First-principles data

[PBE0-D3(BJ)/SMD//B3LYP-D4] hydrolytic cleavage of the silicon–carbon bond in Si(CH2SiH3)F2-CH2SiH3 (a molecular model for SiC or SiCO) by H3O⁺ in aqueous acid, explicit solvation by 3 extra waters, 1 molar etchant, direct channel, not via an adduct (remark: this method missed its lab check; probably too high, as the hydronium must stay beside the bond): free energy of the pre-reaction complex with respect to the isolated reactants at 25 °C = 33.2 kJ mol⁻¹, Gibbs free energy change from the isolated reactants to the first transition state, which involves hydrogen transfer, at 25 °C = 184.3 kJ mol⁻¹, intermediate Gibbs free energy w.r.t. reactants at infinite separation (unbroken bond, 25 °C) = 185.4 kJ mol⁻¹, Gibbs energy of the second transition state relative to the separated reactants (Si-O forms, Si-C breaks and H transfer, 25 °C) = 198.7 kJ/mol, relative free energy of the product complex (PC) at 25 °C, with the sum of the isolated reactants set to zero = -33.1 kJ mol⁻¹
[LAK on r²SCAN+rVV10 geometries] Mo-site-doped 2H-MoS2 (P63/mmc) with an atomic ratio V/(Mo + V) of 2% (3.7×10²⁰ cm⁻³), layered bulk, neutral dopants in a periodic supercell, undoped r2SCAN+rVV10 lattice parameters, without SOC (remark: not checked against measurements): calculated Eg (undoped host) = 1.080 eV
[rev-vdW-DF2] Ti substituting for one Si atom at a depth of 2.1 Å in Sc-terminated ScSi(010), axes c < a < b, Ti relaxes off the site (remark: this method missed its lab check on pure metals; a host atom moved far off its site): E_sub (Ti replacing Si, solid Ti and Si as references) = 2.94 eV
[r²SCAN-D4/SMD//B3LYP-D4 with no outer waters and a literature proton hydration energy] reaction [ReO3Cl(H2O)2] + Cl⁻ + H⁺ ⇌ [ReO2Cl2(OH)(H2O)] + H2O in aqueous solution (remark: not checked against measurements, and ωB97M-V/SMD's mean absolute error on binding constants is 8.1 log units): decadic logarithm of Keq at 25 °C = -4.4
[r²SCAN+rVV10] AlCl3 adsorbed on hydroxylated wurtzite ZnO(10-10), with 3.0 terminal OH, 3.0 bridging OH and 3.0 H2O per nm², molecular adsorption, coverage 0.75 nm⁻² (remark: not checked against measurements; counts from the monomer, though the vapour can be largely dimers; a bond of the surface opens): adsorbate binding energy Eb (more negative = stronger binding) = -2.71 eV
[DFT-r2SCAN] CuAu-I ordered InGaAs2 (space group P-4m2), As on In's site, an ordered alloy, in its lowest form at each charge (remark: not checked against measurements): lowest eigenvalue of the elastic dipole tensor in charge state +1, with the Fermi level at the VBM (positive for lattice expansion) = -2.2 eV, middle principal elastic dipole moment at charge +1, Fermi level at VBM (sign convention: positive expands the crystal) = 0.4 eV, elastic dipole tensor, max. principal value (q = +1, EF at VBM, > 0 for expansion) = 0.4 eV
[one-shot HSE06 on r²SCAN+rVV10 orbitals and geometries] vacuum-separated HfO2 (101) slab containing 8 cation planes and constructed from the non-centrosymmetric orthorhombic structure (space group Pca2_1), polar axis [001], H2O-covered surfaces (1 H2O/36 Å² each) (remark: not checked against measurements; includes the effect of the field from its faces' net charge; it may have no barrier to the lower form; only metastable): slab energy in excess of the bulk crystal and free H2O at 0 K, divided by the total area of both surfaces = 0.899 J m-2, ΔE vs. bulk m-phase (P21/c) and free H2O at 0 K = 327.1 meV per cation
[DFT-HSE06] interstitial O near the interface of amorphous HfO2 on amorphous InGaZn4O7, 1.9 Å into the amorphous HfO2 from interface 1, bonded to 2 Hf + 1 O at charge +2, bonded to 4 Hf at charge -2 (remark: one site in one model; the glass itself may hold the carrier; this method missed its lab check): Et − Ev (0/-2), a-InGaZn4O7 = 1.76 eV, thermodynamic transition level (0/-2), energy below the conduction band minimum of amorphous InGaZn4O7 = 0.71 eV, Et − Ev (0/-2), a-HfO2 = 1.52 eV, thermodynamic transition level (0/-2), energy below the conduction band minimum of amorphous HfO2 = 4.03 eV
[transition-state theory on rev-vdW-DF2//r²SCAN+rVV10] bare Co(0001), reaction [C2H5O]* + Ru(EtCp)2 → EtCp* + [C2H5O]Ru(EtCp) (Ru(EtCp)2 = bis(ethylcyclopentadienyl)ruthenium) at a full inhibitor layer of ethanol (bound by EtOH → C2H5O* + ½ H2; 5.4 per nm²), less one molecule per cell,, 1.47 nm² cell, gas at 10 Pa (remark: not checked against measurements; a lower path may exist; from a constrained structure, not a true saddle; the final products' energy is unknown; the reference layer relaxed to a lower form; with estimated vibrations): log10(r_net / s⁻¹) per site at 150 °C, competing reactions neglected = -42.1, log10(r_net / s⁻¹) per site at 250 °C, competing reactions neglected = -34.3, log10(r_net / s⁻¹) per site at 350 °C, competing reactions neglected = -29.0
[DFT-HSE06] Si-I, Tc substitutional, q = +1, S = 1, ~Td (remark: not fully relaxed): spin population summed over all Si atoms = 0.06 electrons, spin population summed over all Tc atoms = 1.94 electrons
[DFT-r2SCAN] V_O in TiN(001)/a-SiO2/TiN(001) with 1.7 additional O/nm², amorphous SiO2 region, 8.5 Å away from the last atomic plane of the electrode at interface 1, bonded to 2×Si, 8.6×10¹³ cm⁻² (remark: one site in one model): defect charge state with EF aligned to the electrode Fermi level = 0.00 e, ΔN_Bader of the electrode due to the defect (positive for electrons gained) = 0.00, minimum Si–Si separation across the vacancy = 2.39 Å
[ωB97M-V//r²SCAN+rVV10] amorphous Si2N2O substrate exposing 1.7 NH2, 3.4 OH and 3.4 NH sites per square nanometer, PCl3 adsorbed, slab cell with a surface area of 1.18 nm² (remark: not checked against measurements; one patch of a glass that a learned potential made; the slab has a lower form): non-dissociative adsorption energy (negative if bound) = -0.57 eV
[r²SCAN ΔSCF on r²SCAN+rVV10 geometries] bare, unpassivated (110) RuAl, surface Ru atom (bonded to 6 Al and 4 Ru, and to N of the adsorbate; 0.1 Å above the adsorbate-free surface's top heavy atom; one of 2 alike) beside intact adsorbed N2H4, adsorbed at an areal density of 1.00/nm² (remark: its lab check passed, but had no case like this; its calibration, in a metal, may not carry over): Ru 3d5/2 BE (vs. EF, one-point calibration to experiment) = 278.88 eV
[TASK on r²SCAN geometries] tantalum-doped SnO2 (space group P42/mnm) with 4.17% of the tin substituted (1.1×10²¹ dopant atoms/cm³), regularly spaced neutral dopants, constrained to the pristine r2SCAN cell, no SO coupling (remark: the same calculation in HSE06 missed its lab check): calculated host band gap change from the same number of free electrons alone (jellium countercharge, no dopant atoms) = -0.021 eV, optical gap widening in a charged cell of the undoped host with as many extra electrons and a uniform positive background = 1.390 eV, Drude effective mass of the pure host with as many conduction electrons on a homogeneous positive background = 0.412 m0, unscreened plasma energy ħω_p of the undoped host at the same electron density in jellium = 1.96 eV
[DFT-PBEsol] Fe migration along the Σ5 (310)[001] symmetric tilt grain boundary in fcc Cu (remark: the same calculation in r2SCAN missed its lab check): excess energy of Fe on a substitutional site over the most favorable Fe configuration there = 0.00 eV, relative energy of the substitutional Fe–vacancy pair on Cu sites, referenced to the most stable Fe state there = 0.74 eV, ΔE of the Fe interstitial or interstitialcy vs. the most stable Fe configuration there = 0.32 eV
[DFT-r2SCAN] an O vacancy near the interface of amorphous HfO2 on amorphous In3GaZn2O8, 2.9 Å into the amorphous In3GaZn2O8 from interface 1, total charge +1, reaction: H in the O vacancy → the vacancy + H on a nearby anion (remark: one path at one site in one model; the products have a lower arrangement; not checked against measurements): Ea,rev = 0.76 eV, ΔE = E_final − E_initial = 0.42 eV
[r²SCAN on r²SCAN+rVV10 geometries] Ru(0001)-(2×2) with 0.25 ML of O in hcp sites, C atom (bonded to H and 2 C) of intact adsorbed Pt(MeCp)Me3, adsorbed at an areal density of 0.99/nm² (remark: partly dissociated, with a bond stretched by over 18%): Bader atomic charge q(C) in the electronic ground state = -0.02 e, net Bader charge of the core-ionized carbon atom, core-hole charge included = -1.23 e, adsorbate Bader electron gain in the core-hole state (overstates charge transfer) = 0.66
[DFT-r2SCAN] cubic BN, O interstitial, defect charge of -2: shortest O–B distance around O (×4) = 1.48 Å, force constant k of the O–B stretch (4 nearest B atoms) = 7.8 eV/Å², shortest O–N distance around O (×6) = 2.01 Å, force constant k of the O–N stretch (6 nearest N atoms) = 20.5 eV/Å²
[rev-vdW-DF2] bond-breaking step HCO* → CH* + O* on oxygen-precovered rhodium (111), 7.9 O nm⁻², lateral cell area: 1.01 nm² (remark: this method missed its lab check on clean surfaces' barriers; the layer rearranges into a higher form than its reference, and a lower one may exist; the search may have missed a lower arrangement of the layer): reaction barrier measured from the adsorbed reactant = 1.87 eV, activation barrier for the back reaction starting from separately adsorbed products = 1.28 eV, transition-state destabilisation relative to the clean surface, both energies referenced to the gas (positive = less stable) = 1.54 eV
[DFT-r2SCAN] amorphous In-Ga-Zn oxide (In:Ga:Zn = 3:1:2), Zn atom (neighbours O at 1.91, 1.94, 2.00 and 2.04 Å; nearest metal In at 3.05 Å; 4.03 Å from the defect) at interstitial H (charge 0; as H on metal; nearest metals Zn at 1.9 Å, In at 2.1 Å, In at 2.4 Å, Zn at 2.8 Å and In at 3.3 Å) (remark: a learned potential made the glass; the structure isn't a minimum in HSE06; the isotropic part lacks core polarization; this form is never the stable one in HSE06): ⁶⁷Zn isotropic hyperfine parameter A_iso = -4.6 MHz, smallest-magnitude principal component of the zinc-67 hyperfine interaction = -0.8 MHz, ⁶⁷Zn HFC tensor principal value of intermediate magnitude = -5.2 MHz, ⁶⁷Zn hyperfine principal value (largest in magnitude) = -7.7 MHz
[PBEsol ΔSCF on r²SCAN+rVV10 geometries] SiO2(101) (α-cristobalite, single SiOH: 4.9 nm⁻²), C atom (in a molecule with no bond to the surface; bonded to 2 H, N and C) of intact adsorbed BuNH2, adsorbed at an areal density of 0.61/nm² (remark: its lab check passed, but had no case like this): C 1s binding energy (referenced to the vacuum level of the adsorbate-free surface, calibrated to one measured line) = 291.31 eV
[DFT-r2SCAN] the Σ5 (310)[001] symmetric tilt grain boundary in fluorite CoSi2 (remark: not checked against measurements; a lower structure may exist): grain boundary energy = 1.29 J m-2, V_exc per unit area = 0.22 Å
[TASK on r²SCAN+rVV10 geometries] a shorted capacitor of polar (Pca21) Hf0.5Zr0.5O2 (001) between W(110) electrodes, 8 cation planes thick, ordered alloy, bcc W strained to fit the film, single domain, polarization counted from cubic fluorite, with Si in place of all the outermost cations at its top interface, polarized toward the top interface (remark: not checked against measurements): top-contact Schottky barrier for electrons minus that of the stoichiometric contact = -0.76 eV
[r²SCAN+rVV10] silicon-doped ZrO2 in the polar Pca2_1 phase, Si on 6.25% of cation sites, fully relaxed, single Zr30Si2O64 SQS (remark: not checked against measurements; uncertain, as one strain is very soft): isotropic aggregate bulk modulus, (KV + KR)/2 = 191 GPa, Hill shear modulus, GH = 77 GPa
[r²SCAN+rVV10] a free-standing (100) film of 2 cation layers cut from polar orthorhombic (Pca21) Hf0.5Zr0.5O2, polar axis c, Hf and Zr in alternate planes, with 2 × (O replaced by 2 F) on each face per 26 Å² cell (remark: not checked against measurements; the k-mesh can miss a band edge): ionisation energy of the positively polarised face = 9.78 eV, ionization potential (IP) of the negative polar face = 9.72 eV, E_vac − E_CBM at the positive polar face = 4.76 eV, EA (negative polar face) = 4.69 eV, calculated bandgap energy (counting any surface states) = 5.03 eV
[RPBE] normal In-O bond near the interface of a-Al2O3 on a-In3GaZn2O8, 3.3 Å into the amorphous In3GaZn2O8 from interface 2, total charge 0, reaction: In-O + H2O → In-OH + H-O (remark: one path at one site in one model; an end point may not be fully relaxed; not checked against measurements): energy change from the isolated neutral site and gaseous H2O to the initial state = 1.14 eV, transition-state energy relative to the isolated neutral site and gas-phase H2O = 1.51 eV, energy of the reaction-path end point relative to the neutral site and H2O at infinite separation = 1.01 eV
[B2GP-PLYP-D3(BJ)//ωB97X-D3(BJ)] Ag⁻ production from gas-phase AgH by electron attachment with H atom loss (remark: not checked against measurements): thermochemical reaction threshold ΔE(0 K) = 1.00 eV
[r²SCAN + transition-state theory] an O vacancy in amorphous InGaZnO4 (cooled at 3 K/ps), 168-atom sample no. 1 (remark: a learned potential made the glass; not checked against measurements): lg(D / cm² s⁻¹) at 100 °C for q = +2 = -21.0, lg(D / cm² s⁻¹) at 200 °C for q = +2 = -16.6, lg(D / cm² s⁻¹) at 300 °C for q = +2 = -13.7, lg(D / cm² s⁻¹) at 400 °C for q = +2 = -11.8
[r²SCAN+rVV10] a shorted capacitor of polar (Pca21) Hf0.5Zr0.5O2 (111) between N-ended VN(111) electrodes, 6 cation planes thick, ordered alloy, rock-salt VN strained to fit the film, abrupt single-domain model, polarization counted from cubic fluorite, planes counted from the interface that the polarization points away from (remark: not checked against measurements; the electrode is strained by up to 6.9%; an electrode reconstructed): out-of-plane polar cation–anion displacement in cation layer 1 = 0.13 Å, out-of-plane polar cation–anion displacement in cation layer 2 = 0.16 Å, out-of-plane polar cation–anion displacement in cation layer 3 = 0.16 Å, out-of-plane polar cation–anion displacement in cation layer 4 = 0.16 Å, out-of-plane polar cation–anion displacement in cation layer 5 = 0.15 Å, out-of-plane polar cation–anion displacement in cation layer 6 = 0.20 Å
[DFT-HSE06] a stack of pseudomorphic Si on Si0.75Ge0.25(001), interface 1 (remark: not checked against measurements): conduction band offset (CBM of Si less that of Si0.75Ge0.25) = -0.19 eV
[DFT-r2SCAN] polar orthorhombic (Pca21) ZrO2 with La on 6.25% of the cation sites and compensating vacancies on 1.56% of the O sites, with the dopants filling adjacent cation planes in turn, normal to the polar phase's b axis, stress-free, Zr30La2O63 cell, single domain, axis 1 the long one and 3 along the polarization as counted from fluorite (remark: not checked against measurements): C11 = 314 GPa, C22 = 359 GPa, C33 = 359 GPa, C23 = 124 GPa, C13 = 94 GPa, C12 = 123 GPa
[r²SCAN-D4//ωB97X-D3(BJ)] gas-phase dissociation dmbd → CH3C(CH2)C(CH)CH3 + H, parent molecule: 2,3-dimethyl-1,3-butadiene (remark: not checked against measurements): energy required to break the bond at T = 0 K = 4.53 eV